Computed values

1. CaPb₂PSb (P3m1, #156), same cell size and shape as CaCd₂PSb: r2SCAN+rVV10 N(E) within ~0.2 eV of EF 0.305 states/eV per atom